Computed values

## subsurface interstitial H under the N-terminated ε-TaN(10-11) surface, the most weakly bound atom of an adsorbed layer of 9.5 H atoms/nm² (8 per cell), with the others left on the surface, most stable site up to 2.15 Å deep
rev-vdW-DF2 results
height of H above the clean surface's top atoms: -2.09 Å
distance from H to the nearest Ta: 1.91 Å
distance from H to the nearest N: 2.28 Å
distance from H to the nearest other H of the layer: 3.06 Å
Bader charge of H: -0.47 e

## substitutional hydrogen impurity on a host site 4.0 Å below the stepped (321) face of molybdenum, H at the side of the vacancy, vacancy formation included
rev-vdW-DF2 results
height of H above the clean surface's top atoms: -4.72 Å
displacement of H from the lattice site: 1.28 Å
distance from H to the nearest Mo: 1.90 Å
Bader charge of H: -0.36 e
largest displacement of a host atom: 0.10 Å

## Ni(111) (FM state) with H on one Ni site 2.0 Å deep, H at the side of the vacancy, vacancy formation included
rev-vdW-DF2 results
height of H above the clean surface's top atoms: -0.84 Å
displacement of H from the lattice site: 1.15 Å
distance from H to the nearest Ni: 1.65 Å
Bader charge of H: -0.14 e
change in the slab's magnetic moment: -1.0 μB
largest displacement of a host atom: 0.04 Å

## H in place of one Ir atom 0.7 Å below the stepped Ir(211) surface, H sits at the side of the vacancy, whose formation is included
rev-vdW-DF2 results
remark: metastable, as the impurity lies lower away from the site
height of H above the clean surface's top atoms: -0.42 Å
displacement of H from the lattice site: 1.65 Å
distance from H to the nearest Ir: 1.80 Å
Bader charge of H: -0.09 e
largest displacement of a host atom: 0.12 Å

## hexagonal MoSi2(10-11) surface (Si-terminated) containing one H-on-Mo point defect at a depth of 1.2 Å, H at the side of the vacancy, vacancy formation included
rev-vdW-DF2 results
remark: metastable, as the impurity lies lower away from the site
height of H above the clean surface's top atoms: 0.65 Å
displacement of H from the lattice site: 2.24 Å
distance from H to the nearest Si: 1.52 Å
Bader charge of H: -0.58 e
largest displacement of a host atom: 0.96 Å

## Cu(110) with one Cu atom 2.5 Å below the surface replaced by H, H at the side of the vacancy, vacancy formation included
rev-vdW-DF2 results
height of H above the clean surface's top atoms: -3.62 Å
displacement of H from the lattice site: 1.64 Å
distance from H to the nearest Cu: 1.80 Å
Bader charge of H: -0.20 e
largest displacement of a host atom: 0.21 Å

## H_Nb in the outermost atomic layer of Nb(110), H at the side of the vacancy, vacancy formation included
rev-vdW-DF2 results
remark: metastable, as the impurity lies lower away from the site
height of H above the clean surface's top atoms: -0.01 Å
displacement of H from the lattice site: 1.50 Å
distance from H to the nearest Nb: 1.98 Å
Bader charge of H: -0.55 e
largest displacement of a host atom: 0.19 Å